Calculated properties

PET-OMAD-S (machine-learned potential) gives the (11-20) surface of PbCdTe2 [R-3m] (8.8 Å film) a surface energy of 0.27 J/m2.